Simulation summary

| compound | space group | system | method | remark | result |
|---|---|---|---|---|---|
| a Si dangling bond (backed by three O) near the interface of SiO2 on Si0.5Ge0.5(001) strained to Si | - | 3.6 Å into the amorphous SiO2 from interface 2, total charge 0, reaction: Si-H + NH3 → Si-NH2 + H2 | HISS | one path at one site in one model; an end point may not be fully relaxed; the reactants have a lower arrangement; the products have a lower arrangement; not checked against measurements | reaction energy ΔE_r (E_FS − E_IS) -0.25 eV |
| gaseous SiMe2(NHMe) | - | name: dimethyl(methylamido)silicon | G0W0@ωB97X-D3(BJ)//ωB97X-D3(BJ) | not checked against measurements | binding energy of occupied level 7, counted from the highest, with levels of like energy grouped 13.7 eV; binding energy of occupied level 8, counted from the highest, with levels of like energy grouped 14.0 eV; binding energy of occupied level 9, counted from the highest, with levels of like energy grouped 14.5 eV; binding energy of occupied level 10, counted from the highest, with levels of like energy grouped 14.9 eV; binding energy of occupied level 11, counted from the highest, with levels of like energy grouped 15.5 eV; binding energy of occupied level 12, counted from the highest, with levels of like energy grouped 16.9 eV |
| Ce-doped ZnO (P63mc, 2.78% of Zn sites substituted, 1.2×10²¹ cm⁻³) | - | periodic charge-neutral dopants, lattice of the undoped crystal from r2SCAN, site point group m, no spin-orbit coupling | TASK on r2SCAN geometries | not checked against measurements; another form is close in energy, and other methods may prefer it | mean energy of the second-lowest majority-spin Ce f level in the conduction band (above the valence band edge) 4.13 eV; bottom of the second-lowest majority-spin Ce f level in the conduction band (above the valence band edge) 3.64 eV; top of the second-lowest majority-spin Ce f level in the conduction band (above the valence band edge) 4.61 eV; filling of the second-lowest majority-spin Ce f level in the conduction band 0.0 %; share on Ce of the second-lowest majority-spin Ce f level in the conduction band 88 % |
| amorphous In2O3 (a-In2O3) | - | In atom (with a share of the trapped electrons; neighbours O at 2.14, 2.16, 2.19, 2.22 and 2.29 Å; nearest metal In at 2.86 Å; 2.12 Å from the defect) at an O vacancy (charge 0; the missing O was bonded to 4 In; nearest metals In at 1.9 Å, In at 2.1 Å, In at 2.3 Å, In at 2.8 Å and In at 3.9 Å) | DFT-r2SCAN | such values missed their lab check, which had only other elements; a learned potential made the glass; the structure isn't a minimum in HSE06; it may ionize in a larger cell | C_Q(¹¹⁵In) -148 MHz; quadrupolar asymmetry 0.31 |
| fcc Cu Σ7 (321)[-111] symmetrical tilt boundary containing P | - | solute swapped for a Cu atom 1.1 Å from the plane of the boundary, one per 0.96 nm² of boundary area | DFT-r2SCAN | this method missed its lab check | E_seg vs. substitutional solute in bulk Cu (E_seg < 0: segregation favored) -0.46 eV |
| bare Ta(110) | - | C atom (bonded to O and Mo, and to 3 Ta of the surface; one of 4 alike) of intact adsorbed Mo(CO)6, coverage 0.81 per nm² | RPBE ΔSCF on r2SCAN+rVV10 geometries | its lab check passed, but had no case like this | BE(C 1s) relative to the Fermi edge with single-line experimental calibration 284.27 eV |
| α-cristobalite SiO2(101) with 4.9 single silanols per nm² | - | surface O atom (bonded to H and Si, and to Fe of the adsorbate; level with the adsorbate-free surface's top heavy atom) beside the adsorbed product of the step O-Fe(C5H5)* + H2O → O-Fe(OH)* + CpH (earlier: FeCp2 binds at O-H and loses Cp as CpH), coverage 0.61 per nm² | r2SCAN on r2SCAN+rVV10 geometries | the product may have lower forms; less sure, as electrons probably drifted into a level that the hole pulls down | net Bader charge of the core-ionized oxygen atom, core-hole charge included -1.03 e |
| amorphous In-Ga-Zn-O (In:Ga:Zn = 5:1:3) | - | H atom (neighbours In at 1.89 Å (which has 5 O), In at 1.93 Å (5 O), In at 2.31 Å (5 O); nearest O at 2.53 and 2.57 Å) at an O vacancy with one H 3.7 Å away (charge +1; as H on metal; the missing O was bonded to 3 In and 1 Zn; the metals nearest to the vacant site are Zn at 1.6 Å, In at 2.1 Å, In at 2.6 Å, Zn at 3.0 Å and In at 3.0 Å) | HSE06 on r2SCAN geometries | such values missed their lab check, which had only other elements; a learned potential made the glass | quadrupolar coupling C_Q(²H) 0.040 MHz; quadrupolar asymmetry 0.50 |
| RhSi | Pnma | tungsten atom occupying a silicon lattice site | DFT-r2SCAN | - | Bader charge on W 1.14 e; magnetic moment on the W atom 0 μ_B; relaxation volume ΔV_rel 7.8 Å^3; shortest W-Rh interatomic distance 2.41 Å; shortest W-Si interatomic distance 2.71 Å |
| 4H-SiC | P63mc | Au on Si's site, 4H polytype, charge 0, spin 3/2, on the hexagonal site of Si, about C3v symmetry | PBEsol on HSE06 geometries | - | summed spin population Σρ(Au) 0.59 electrons; summed spin population Σρ(C) 2.06 electrons; summed spin population Σρ(Si) 0.35 electrons |
| surface obtained by adding 3.5 F atoms per nm² to bare W(110) | - | recoil ejection of WF from the surface, WF incl. shared ligands, outward surface-normal recoil of 11.69 eV (one trajectory), 10 W-W and 1 F-W surface bonds, W 1.57 Å below the top atom, 0.85 nm² cell, 0 K | r2SCAN molecular dynamics | - | Δz of WF at 16.15 fs 0.530 Å; Δz of WF at 33.42 fs 1.05 Å; Δz of WF at 49.95 fs 1.50 Å; Δz of WF at 72.26 fs 2.03 Å; Δz of WF at 96.81 fs 2.50 Å; Δz of WF at 131.26 fs 3.01 Å |
| fluorinated wurtzite ZnO(0001), with 5.6 bridging F per nm² | - | recoil ejection of ZnF from the surface, Zn at z_top − 1.10 Å (z_top = highest atom), ZnF kicked as one unit along the outward normal with its shared ligands, bonded to the surface via 3 Zn-O, 1 Zn-F and 2 F-Zn, A = 1.08 nm², T = 0 K, 6.233 eV recoil, single trajectory | r2SCAN molecular dynamics | may be off, as the trajectory didn't conserve energy well | potential energy gain after 198.92 fs 5.17 eV |